* low-density non-crystalline InGaZnO4 (mass density 5.24 g/cm³), Ga atom (bonded to 4 O; 3.60 Å from the defect) at interstitial H (charge -1; as H on metal; nearest metals Zn at 1.7 Å, Zn at 1.8 Å, Zn at 2.9 Å, In at 3.0 Å and Ga at 3.6 Å): r2SCAN (remark: not checked against measurements; a learned potential made the glass; usually not the lowest form at this charge; includes a lasting rearrangement of the glass; without the cell's charged background, about 0.2 eV higher per unit of positive charge; with the core hole its sign may differ) ΔEB(Ga 1s, initial state) with respect to the pristine-film Ga average 0.36 eV, Ga 1s binding energy shift without final-state effects, relative to the same atom in the absence of the defect -0.08 eV